{"compound": "BiMg₂KCsSb", "space_group": "#39", "method": "optPBE-vdW", "CBM effective mass [mₑ]": 0.11}
{"compound": "Sn₇S₅Se₂", "space_group": "#12", "method": "PBEsol", "mass density [g/cm³]": 5.585, "mean nearest-neighbor separation [Å]": 2.884, "lattice constant a [Å]": 17.89, "cell length b [Å]": 4.107, "lattice constant c [Å]": 10.03, "lattice angle β of the conventional cell [deg]": 112.0}
{"compound": "SnCuPd₂", "space_group": "#225", "method": "r2SCAN", "volume per atom [Å3/atom]": 15}
{"compound": "RuMn₅", "space_group": "#38", "method": "PBEsol", "remark": "doubtful: the reference from which the result counts may be unsound", "formation energy [eV per atom]": 0.0}
{"compound": "HfSc₂CdO₆", "space_group": "#187", "method": "SevenNet-0 (machine-learned potential)", "volume per atom [Å3/atom]": 14}
{"compound": "CdPtVLi", "space_group": "#216", "method": "LDA", "volume per atom [Å3/atom]": 14}
{"compound": "PbSr₄S₅", "space_group": "#139", "method": "SevenNet-l3i5 (machine-learned potential)", "remark": "without LO-TO splitting", "highest phonon wavenumber at q = 0 (without LO–TO splitting) [cm⁻¹]": 241}
{"compound": "Al₄GaN₂P₃", "space_group": "#119", "system": "+0.5% [001] uniaxial strain", "method": "PBEsol", "total energy per atom referenced to zero strain [meV atom⁻¹]": 0.077, "uniaxial stress (tension positive) [GPa]": 0.326}
{"compound": "Y5Sc3Sb6As2", "space_group": "R-3m", "method": "r2SCAN", "mass density [g/cm³]": 5.593, "mean nearest-neighbor separation [Å]": 2.971, "lattice constant a [Å]": 8.505, "lattice constant c [Å]": 20.75, "⟨dNN⟩ (Sb site, 6-fold coordination) [Å]": 3.004}
{"compound": "Co₆MnV", "space_group": "#187", "method": "HISS", "density of electronic states g(E) within roughly 0.2 eV on either side of the Fermi level [states/eV per atom]": 0.479}
{"compound": "CoCdF₅", "space_group": "#71", "system": "moments aligned ferromagnetically", "method": "LDA", "net spin moment [μ_B/atom]": 0.6}
{"compound": "TlRhFeHf", "space_group": "#216", "method": "PBEsol", "formation energy [eV per atom]": -0.2}